- W4Se7S (Cm): PET-OMat-S+D3(BJ) (machine-learned potential) cell volume per atom 19.7 A^3/atom
- GeIn$_2$S$_2$Te$_2$ (I-4m2, No. 119): DFT-PBEsol DOS near E$_F$ (about ±0.2 eV) 0.260 states/eV per atom